Compound, Functional, Remark, Mo-C distance in the transition state (breaking bond) [Å], Magnitude of the transition state's imaginary frequency (rigid slab) [cm-1], Net Bader charge on the adsorbate in the transition state [e], Zero-point correction to the forward barrier [eV]
elementary step Mo(CO)2* + * → Mo(CO)* + CO* on Mo(110), rev-vdW-DF2, an earlier saddle may be higher; the saddle is mainly another motion than the bond's breaking, 3.05, 43, -1.88, -0.01